| compound | space group | case | theory | formation energy [eV] |
|---|---|---|---|---|
| In3 Zr1 | No. 139 | point defect Va(In) (q = 0) (site 1 of 2), 36-atom cell, In-rich growth conditions | SevenNet-l3i5 (machine-learned potential) | 0.76 |
| Au1 Ga1 Se2 | No. 84 | point defect Va(Ga) (q = 0), 32-atom supercell, referenced to the pure elements | r2SCAN | 3.72 |
| InB4N4P | R3m | neutral B vacancy (site 1 of 4), 40-atom cell, from the pure elements | PBEsol | 1.72 |
| Ba2ZnS3 | Pnma | neutral Zn vacancy, 48-atom cell, from the pure elements | PBEsol | 3.89 |